Computed values

Meep, on r²SCAN gives AgZnGa (P3m1, No. 156) a 193 nm extinction ratio as a wire-grid polarizer of 3.9 dB and a WGP transmission T (λ = 193 nm) of 23 %.
r²SCAN+U gives La438 (I4/mmm, No. 139) a shear modulus of 60 GPa and a Young modulus of 159 GPa.